Task: estimate the r2SCAN meta-GGA result for Sr2RhN2 (space group I4/mmm).
Answer: real part of the dielectric function at 633 nm 12 and imaginary part of the dielectric function at 633 nm 4.6

Task: estimate the r2SCAN meta-GGA result for Hf3CoIn (space group P21/m).
Answer: real part of the dielectric function at 633 nm 2.7 and imaginary part of the dielectric function at 633 nm 21

Q: What does r2SCAN meta-GGA give for SrLaPd10 (space group Pmmm)?
A: The real part of the dielectric function at 633 nm is -4.9 and the imaginary part of the dielectric function at 633 nm is 21.

Q: What does r2SCAN meta-GGA give for AgSn4 (space group P4/nbm)?
A: The real part of the dielectric function at 633 nm is -25 and the imaginary part of the dielectric function at 633 nm is 24.

Task: estimate the r2SCAN meta-GGA result for ScHf4Zn5 (space group P4/mmm).
Answer: real part of the dielectric function at 633 nm 4.6 and imaginary part of the dielectric function at 633 nm 26

Task: estimate the r2SCAN meta-GGA result for CaLaPtAu (space group F-43m).
Answer: real part of the dielectric function at 633 nm 0.53 and imaginary part of the dielectric function at 633 nm 11

Task: estimate the r2SCAN meta-GGA result for La2PtCu4Ge3 (space group P-4m2).
Answer: real part of the dielectric function at 633 nm -4.4 and imaginary part of the dielectric function at 633 nm 17

Task: estimate the r2SCAN meta-GGA result for Sc2RhPdAl4 (space group Amm2).
Answer: real part of the dielectric function at 633 nm -3.0 and imaginary part of the dielectric function at 633 nm 16

Q: What does r2SCAN meta-GGA give for Hf3Zr2Sn (space group Cmmm)?
A: The real part of the dielectric function at 633 nm is -0.88 and the imaginary part of the dielectric function at 633 nm is 17.

Q: What does r2SCAN meta-GGA give for Ag3SnSb (space group P21/m)?
A: The real part of the dielectric function at 633 nm is -18 and the imaginary part of the dielectric function at 633 nm is 19.

Task: estimate the r2SCAN meta-GGA result for BaAgZn2 (space group Pmmn).
Answer: real part of the dielectric function at 633 nm -6.8 and imaginary part of the dielectric function at 633 nm 11

Task: estimate the r2SCAN meta-GGA result for Ti2V2Ga3 (space group Cmmm).
Answer: real part of the dielectric function at 633 nm 2.3 and imaginary part of the dielectric function at 633 nm 24

Task: estimate the r2SCAN+rVV10 result for BiSc6Te5 (space group C2/m).
Answer: real part of the dielectric function at 633 nm 3.3 and imaginary part of the dielectric function at 633 nm 5.2

Task: estimate the r2SCAN meta-GGA result for MnCoNiGe (space group F-43m).
Answer: real part of the dielectric function at 633 nm 15 and imaginary part of the dielectric function at 633 nm 17

Task: estimate the r2SCAN meta-GGA result for La2AgZn4Ga3 (space group P-4m2).
Answer: real part of the dielectric function at 633 nm 0.17 and imaginary part of the dielectric function at 633 nm 20

Q: What does r2SCAN meta-GGA give for Sc3Ni7B2 (space group R-3m)?
A: The real part of the dielectric function at 633 nm is -4.1 and the imaginary part of the dielectric function at 633 nm is 24.